[r2SCAN+rVV10] hydroxylated α-Al2O3(1-102) with 4.1 terminal and 4.1 bridging OH per nm², etch step *Al + *OH + HCl(g) + H2O(g) → *Al-Cl + H2O(g) + H2O(g) (HCl turning OH into H2O, with H2O as the proton's relay), 1.22 nm² cell: ZPE correction to the coadsorption energy of both molecules before reaction = 0.19 eV
[PBE0-D3(BJ)//ωB97X-D3(BJ)] gas-phase reaction HfCp2Cl2 + SiH(OSiH3)3 → HfHCpCl2 + Si(OSiH3)3(cyclo[CHCHCHCHCH]), second reactant: a molecular model of a hydride; surface modeled: silica (remark: not checked against measurements): enthalpy of the singlet transition state relative to the separated reactants at 298 K = 147.7 kJ mol⁻¹